First-principles data

formula, symmetry, case, functional, remark, result
Pd2AgCu2In, P-6m2, -, PBEsol, -, electronic density of states near the Fermi level (within about 0.2 eV) 0.353 states/eV per atom
SnMoS₂Se₂, No. 6, at 4 GPa, r2SCAN+SOC, "doubtful: the average over energy may be far from the value at the Fermi level itself, and can even change the other way", electronic density of states near the Fermi level (within about 0.2 eV) 0.340 states/eV per atom
YMn₂PbSi, No. 107, -, LDA, not the ground state, electronic density of states near the Fermi level (within about 0.2 eV) 0.594 states/eV per atom; spin polarization P close to the Fermi level -5.60 %; largest atomic spin magnetic moment 1.875 μB; magnetocrystalline anisotropy K per atom (K > 0 for an easy axis) 0.338 meV atom⁻¹; E_MCA/V (easy axis positive) 3.124 MJ/m³; orbital moment m_orb of the most strongly magnetic element 0.043 μB
Pd₄SiGe₃, No. 25, -, LDA, -, electronic density of states near the Fermi level (within about 0.2 eV) 0.737 states/eV per atom
rhombohedral phosphorus, -, -, r2SCAN, -, electronic density of states near the Fermi level (within about 0.2 eV) 0.139 states/eV per atom
BaSrScTiO₆, No. 216, -, PBEsol+SOC, -, electronic density of states near the Fermi level (within about 0.2 eV) 0.612 states/eV per atom
Y₆NiGe₂, No. 189, -, HISS, -, electronic density of states near the Fermi level (within about 0.2 eV) 0.990 states/eV per atom
Ba₂RhPdSn₄, No. 38, (100) plane strained biaxially by +1.5%, PBEsol, "doubtful: the k-mesh, or the interpolation on it, may be too coarse", electronic density of states near the Fermi level (within about 0.2 eV) 0.457 states/eV per atom
D022 VPd3, I4/mmm, -, PBEsol, not the ground state, electronic density of states near the Fermi level (within about 0.2 eV) 0.833 states/eV per atom; mean carrier speed at the Fermi energy 2.907 10⁵ m/s; spin polarization P close to the Fermi level 22.75 %; largest atomic spin magnetic moment 0.372 μB
Pd₇Al, No. 139, -, r2SCAN, -, electronic density of states near the Fermi level (within about 0.2 eV) 1.047 states/eV per atom
BaCuGa3, I4mm, +0.8% biaxial strain in the (001) plane, TASK, -, electronic density of states near the Fermi level (within about 0.2 eV) 0.360 states/eV per atom
LuNb₂Al₄, No. 139, (001) plane strained biaxially by +1%, AM05, -, electronic density of states near the Fermi level (within about 0.2 eV) 0.508 states/eV per atom
IrPtSi₂, No. 26, -, PBEsol, -, electronic density of states near the Fermi level (within about 0.2 eV) 0.143 states/eV per atom; Hill shear modulus 102.6 GPa; modulus of elasticity (Hill average) 266.2 GPa; ν (Hill average) 0.296; longitudinal wave velocity of the polycrystalline aggregate 5.283 km s⁻¹; aggregate shear-wave velocity VS 2.841 km s⁻¹
TiSiGe, No. 43, -, optB88-vdW, -, electronic density of states near the Fermi level (within about 0.2 eV) 0.376 states/eV per atom
Sb₃S₄, No. 12, -, rev-vdW-DF2, -, electronic density of states near the Fermi level (within about 0.2 eV) 0.282 states/eV per atom
Mg₂ZrCu, No. 63, -, r2SCAN, -, electronic density of states near the Fermi level (within about 0.2 eV) 0.660 states/eV per atom; total-energy difference E − E_I4/mmm 76.81 meV atom⁻¹